DFT results

At the DFT-PBEsol level, PdNiBi$_2$ [P-3m1, trigonal] shows an elastic modulus C$_{13}$ of 89.21 GPa, an elastic modulus C$_{33}$ of 148.3 GPa and an elastic modulus C$_{44}$ of 48.30 GPa.